Calculated properties

* WReS4 in P21/m, monoclinic, under 6 GPa: PBE+D3(BJ) density of states within about 0.4 eV of the Fermi level 0.280 states/eV per atom
* Cu4Ga4S3Se5 in P3m1: LDA density of states within about 0.4 eV of the Fermi level 0.408 states/eV per atom
* TiMo2ReS8 in P-6m2, hexagonal: rev-vdW-DF2 (remark: doubtful) density of states within about 0.4 eV of the Fermi level 0.303 states/eV per atom
* Sn3C2Ge in P63mc, hexagonal, (11-20) plane strained biaxially by +1.5%: RPBE density of states within about 0.4 eV of the Fermi level 0.206 states/eV per atom